DFT results

Formula & System & Functional & Remark & Result \\
\hline
clean (100) facet of the cubic polymorph of TaN (distorted structure) & surface Ta atom (bonded to 5 N, and to O of the adsorbate; 0.6 Å below the adsorbate-free surface's top heavy atom; one of 2 alike) beside intact adsorbed acetic acid, adsorbed at an areal density of 0.65/nm² & r2SCAN on r2SCAN+rVV10 geometries & the thin slab distorts; the surface is metastable, as it has a lower form; at best metastable, as a reacted form is lower & ground-state q$_{Bader}$(Ta) 1.82 e; Bader charge on Ta in the core-hole state, including the charge of the hole 1.33 e; CLS_max − CLS_min for Ta 4f7/2 over like atoms (initial state) 0.07 eV \\
[Ga(H$_{2}$O)$_{6}$]³⁺(aq) + C$_{6}$H$_{4}$NO$_{2}$⁻(aq) ⇌ [Ga(C$_{6}$H$_{4}$NO$_{2}$)(H$_{2}$O)$_{4}$]²⁺(aq) + 2 H$_{2}$O & ligand, in any protonation state: picolinate & r2SCAN-D4/SMD//B3LYP-D4 with no outer waters & the same calculation in ωB97M-V/SMD missed its lab check; the method's mean absolute error on like measurements is 8.8 log units & log₁₀ K$_{bind}$ (25 °C) 19.6 \\
dissociation of adsorbed Ru(C2H4)Cl3 into adsorbed RuCl3 and C2H4 on the Al-terminated RuAl(100) surface & - & harmonic transition-state theory on r2SCAN+rVV10//rev-vdW-DF2 & the same calculation in rev-vdW-DF2 missed its lab check on barriers; a bond is so stretched that an adsorbate may be little more than its pieces & common logarithm of the rate constant of the back reaction in s⁻¹ per site, at 300 °C and unit coverages 9.5 \\
bare Mo(110) surface & reaction MoCp2H2 → MoH(C5H5)2* + H* (MoCp2H2 = bis(cyclopentadienyl)dihydridomolybdenum) at a full inhibitor layer of (dimethylamino)trimethylsilane (bound by SiMe3(NMe2) → SiC5H14N* + ½ H2; 2.0 per nm²), less one molecule per cell,, in-plane cell area 1.54 nm² & optB88-vdW//r2SCAN+rVV10 & not checked against measurements; from a constrained structure, not a true saddle; the true top may be higher & E$_{TS}$ relative to the separated reactants -2.67 eV; ΔE$_{TS}$, inhibited minus uninhibited surface, each at its best site 0.08 eV \\